First-principles data

| Formula | Symmetry | System | Method | Remark | Apparent carrier density from the size of the mean Hall coefficient at 295 K [×10²² cm⁻³] | Hall mobility at 295 K per nm of mean free path [cm²/(V s)] |
|---|---|---|---|---|---|---|
| IrSn2 | Fm-3m, no. 225 | r²SCAN geometry | r2SCAN with spin–orbit coupling + Boltzmann transport with a constant mean free path | the same calculation in r2SCAN missed its lab check | 2.42 | 2.01 |
| Li2AuIn | F-43m, no. 216 | r²SCAN geometry | LAK + Boltzmann transport with a constant mean free path | the same calculation in r2SCAN missed its lab check | 9.84 | 0.648 |